{"formula": "B11 AgTi", "sg": "P4/nmm", "case": "+1.2% shear strain between [100] and [001]", "xc": "LDA", "DOS within ~0.2 eV of E_F [states/eV per atom]": 0.515, "⟨v_F⟩ [10⁵ m/s]": 3.641}
{"formula": "Ag2BInO4", "sg": "I-4", "xc": "LDA", "DOS within ~0.2 eV of E_F [states/eV per atom]": 0.326}
{"formula": "SeTeV", "sg": "C2/m", "xc": "PBEsol", "DOS within ~0.2 eV of E_F [states/eV per atom]": 0.672, "spin polarization near the Fermi level [%]": -9.42, "polycrystalline shear modulus in the Voigt-Reuss-Hill approximation [GPa]": 18.37, "aggregate Young's modulus Y (VRH) [GPa]": 45.54, "maximum local spin moment [μ_B]": 0.771, "Poisson's ratio (Hill)": 0.239}
{"formula": "Ti2WGe2Si4", "sg": "C222", "xc": "PBEsol", "DOS within ~0.2 eV of E_F [states/eV per atom]": 0.286, "polycrystalline shear modulus in the Voigt-Reuss-Hill approximation [GPa]": 136.3, "aggregate Young's modulus Y (VRH) [GPa]": 322.3, "Poisson's ratio (Hill)": 0.182, "longitudinal sound velocity v_l (polycrystalline) [km s⁻¹]": 7.070, "speed of sound (shear waves, polycrystal) [km s⁻¹]": 4.407}
{"formula": "MgHfZnGa", "sg": "Pmmm", "case": "+1.5% biaxial strain in the (010) plane", "xc": "r2SCAN+SOC", "DOS within ~0.2 eV of E_F [states/eV per atom]": 0.309, "⟨v_F⟩ [10⁵ m/s]": 6.538, "energy relative to the unstrained structure [meV per atom]": 4.342, "mean in-plane stress σ_∥ (positive = tensile) [GPa]": 2.614}
{"formula": "HfIn3Ti2", "sg": "P-3m1", "xc": "r2SCAN+D3(BJ)", "DOS within ~0.2 eV of E_F [states/eV per atom]": 0.775}
{"formula": "Co3NiRh2Ti2", "sg": "Fmmm", "xc": "HISS", "DOS within ~0.2 eV of E_F [states/eV per atom]": 0.253}
{"formula": "Mo5W3", "sg": "P4mm", "xc": "AM05", "remark": "doubtful", "DOS within ~0.2 eV of E_F [states/eV per atom]": 0.509}
{"formula": "ZrZnGa2", "sg": "P4/mmm", "case": "at 1.5 GPa", "xc": "LDA", "DOS within ~0.2 eV of E_F [states/eV per atom]": 0.223, "⟨v_F⟩ [10⁵ m/s]": 9.596}
{"formula": "MoRu", "sg": "Pm-3m", "xc": "HSE12", "DOS within ~0.2 eV of E_F [states/eV per atom]": 0.626, "spin polarization near the Fermi level [%]": 43.93, "maximum local spin moment [μ_B]": 0.805}
{"formula": "Ge2MoNb3Si2", "sg": "Pmm2", "xc": "LDA", "DOS within ~0.2 eV of E_F [states/eV per atom]": 0.497}
{"formula": "BiIn4PSb2", "sg": "R3m", "xc": "HSE06", "DOS within ~0.2 eV of E_F [states/eV per atom]": 0.041}